rev-vdW-DF2 on r2SCAN+rVV10 geometries gives one Fe adatom on free-standing monolayer 1H-MoS$_{2}$ with a 21.8° pentagon/heptagon tilt grain boundary (Mo-Mo bonded) (remark: not checked against measurements; leaving the opening costs more) a through-sheet diffusion barrier from where the atom lands of 0.78 eV.

rev-vdW-DF2 predicts that ClF$_{3}$ adsorbed on Ir(111)-(2×2)-O with 0.25 ML O in fcc hollows (coverage 0.98 per nm², reacted: split into Cl (on Ir) and 3 × F (on Ir), 3 Cl-F bonds opened) (remark: not checked against measurements; other products may be lower) has a reactive adsorption energy relative to the gas-phase molecule (negative = exothermic) of -6.47 eV.

r2SCAN-D4//PBE0-D3(BJ) predicts that the gas-phase reaction MoF5(SH) → MoF5 + SH (remark: not checked against measurements) has a bond-breaking enthalpy at 298 K of 168.2 kJ mol⁻¹.

B2GP-PLYP-D3(BJ)//ωB97X-D3(BJ) gives the gas-phase dissociative ionization e⁻ + 1,3-C4F6 → CF2CFCCF2⁺ + F + 2 e⁻ (parent molecule: hexafluoro-1,3-butadiene) (remark: this method's mean absolute error is over its lab check's limit) a 0 K thermochemical threshold energy of 12.87 eV.

r2SCAN with a full core hole gives an O atom (neighbours Zn at 1.96 Å (which has 4 O), Zn at 1.97 Å (4 O), Zn at 2.01 Å (4 O), In at 2.22 Å (6 O)) in amorphous In-Ga-Zn-O (In:Ga:Zn = 1:1:4) (defect-free, quenched sample 1, 1 eV broadening, energy scale calibrated to ZnO's measured peak) (remark: not checked against measurements; a learned potential made the glass) an O K-edge σ$_{abs}$ at peak 1 of 4 of 0.77 Mb, an O K-edge absorption cross section at the 2nd of 4 peaks of 0.91 Mb, a maximum cross-section of the 3rd of 4 peaks in the O K-edge absorption spectrum of 0.81 Mb and an O K-edge absorption cross section at the 4th of 4 peaks of 0.44 Mb.

a collision-limit estimate on ωB97M(2)//PBE0-D3(BJ) gives the gas-phase reaction CoCp(CO)(py) → CoCp(CO) + pyridine (py: pyridine) (remark: not checked against measurements; a ground state's spin is unsure) an upper bound on log10(k∞/s⁻¹) at 200 °C of 10.7, an upper bound on log10(k∞/s⁻¹) at 300 °C of 11.9 and an upper bound on log10(k∞/s⁻¹) at 400 °C of 12.8.

r2SCAN predicts that the point defect Ag$_{Ti}$ in rutile (TiO$_{2}$) (net spin 0 μB at charge +1 and 1 μB at charge 0) (remark: the same atoms are lower as another defect; depends on the cell's size; from an extrapolated curve; such barriers missed their lab check, and real ones can be far lower) has a classical electron-capture energy barrier from the crossing of the configuration-coordinate curves, initial charge +1 of 0.51 eV.

RPBE//rev-vdW-DF2 predicts that the CH$_{3}$NH/W(110) adsorption system (remark: the same calculation in rev-vdW-DF2 missed its lab check) has a reaction energy to form it from the gases CH$_{4}$, NH$_{3}$ and H$_{2}$ of 0.38 eV.